Computed values

compound	space group	theory	volume [Å3/atom]
Co4Pt5Cu	P4/mmm	GGA-PBEsol	13.0
BaAg2GeSe2Te2	Fmm2	GGA-PBEsol	28.4